Calculated properties

compound & space group & system & functional & remark & result & experimental value \\
\hline
lithium bismuth magnesium chloride LiBiMgCl$_6$ & R3 & - & r2SCAN+rVV10 & - & V/N 24.2 Å³/atom & - \\
Li2PbF6 & P-31m & - & hybrid DFT (HSE06) & - & calculated E$_g$^dir 5.42 eV & - \\
La-Pd-In compound LaPd$_2$In & Fm$\bar{3}$m & (110) face & DFT-PBE & - & vacuum work function 2.96 eV & - \\
BaBiO$_2$Br & P4/nmm & - & hybrid DFT (HSE06) & - & calculated bandgap 2.58 eV & - \\
MgNi2Sb & Fm-3m & - & r2SCAN+rVV10 & - & crystal density 7.75 g/cc; energy relative to competing phases 116 meV per atom; cohesive energy of the solid 3.82 eV per atom; DOS(E$_F$) 0.38 per eV per atom & - \\
cesium rubidium hydride CsRbH$_2$ & Fm$\bar{3}$m & - & r2SCAN+rVV10 & - & heat of formation -0.26 eV per atom & - \\
sodium actinium telluride NaAcTe$_2$ & Fm$\bar{3}$m & - & r2SCAN+rVV10 & - & V/N 31.9 Å³/atom & - \\
bismuth thorium nitride BiTh$_2$N$_2$ & I4/mmm & - & r2SCAN+rVV10 & - & heat of formation -1.75 eV per atom & - \\
WS2, doped with 10^19.7 cm⁻³ Nb, grown at 675 °C with anion share 0.6 and 10^−0.5 bar of hydrogen, annealed at 650 °C & - & - & VASP (PBEsol with hybrid band edges) & hydrogen from H2 or its compound with the anion, whichever gives it the lower chemical potential & log₁₀(p/cm⁻³) 18.52; acceptor binding energy 0.186 eV; supersaturation Δμ -0.215 eV & - \\
Al$_2$CO & Pmc2$_1$ & - & HSE06+D3 & - & calculated E$_g$^dir 3.79 eV; crystal density 3.16 g/cc & Al2CO (wurtzite type, P63mc): density 3.09 g/cm³ (X-ray density, x-ray diffraction) \\
lead gallium fluoride Pb$_2$GaF$_7$ & P$\bar{1}$ & - & r2SCAN, on the structure from r2SCAN & - & electronic contribution to the dielectric constant (r2SCAN) 2.88 & - \\
Sr-Pd compound SrPd$_5$ & P6/mmm & (30$\bar{3}$1) face & DFT (r2SCAN) & - & E$_{surf}$ 1.37 J/m² & - \\